DFT results

We ran r²SCAN with HSE06 band edges on O vacancy in delafossite CuAlO2 [R-3m] (remark: further charges may be stable) and found that its no. of unpaired e⁻ (charge +2) is 0.00, its no. of unpaired e⁻ (charge +1) is 1 and its no. of unpaired e⁻ (charge 0) is 0.00.
When Li on Sr's site in Sr2TaN3 [Cmc21] is calculated with r²SCAN with HSE06 band edges (remark: further charges may be stable), the no. of unpaired e⁻ (charge 0) is 1 and the no. of unpaired e⁻ (charge -1) is 0.00.